Simulation summary

Crystal & Space group & System & Method & Density of states within about 0.2 eV of the Fermi energy [states/eV per atom] \\
\hline
Pt2Pd3 & I4/mmm & +1% (110) biaxial strain & rev-vdW-DF2 & 1.937 \\
ZrAsP & P4/nmm & - & DFT (LDA) & 0.371 \\